Computed values

α-cristobalite SiO2(101) with 4.9 single silanols per nm², band of the Si-O stretch of OH bonded to Si (mixed with the motion of the slab's own bonds; bend of OH bonded to Hf and Si; 6 modes per cell) at the reacting site after the step O-H* + Hf(OiPr)4 → O-Hf(OiPr)3* + iPrOH, 1.6 nm² cell
functional: rev-vdW-DF2
remark: the product may have lower forms
average bond length for the stretching mode: 1.632 Å